Calculated properties

We ran HSE06 on N_O in a sheet of NiO2 (1-in-24 replacement) and found that its theoretical widest gap near the Fermi level is 2.239 eV, its theoretical gap between filled and empty levels is 2.239 eV, its net spin moment of the cell is 1 μB and its largest spin moment on one atom is 0.650 μB.

When a (10-10)-oriented Ir2B3 surface (space group P63/mmc) (5.4 Å thick film) is calculated with r2SCAN (remark: doubtful), the work function is 5.23 eV.

We ran HISS on a (100)-oriented K2CuNbSe4 surface (space group Fddd) (4.3 Å thick film) (remark: doubtful: a missing or small moment may come from starting with too little spin, or none) and found that its work function is 3.54 eV.

We ran rev-vdW-DF2+SOC on a two-dimensional (2D) nanosheet of MnSbTe (space group P3m1) (number of layers: 1) and found that its density of states within about 0.2 eV of the Fermi level is 0.556 states/eV per atom, its largest spin moment on one atom is 2.933 μB and its largest orbital moment on one atom, in size is 0.053 μB.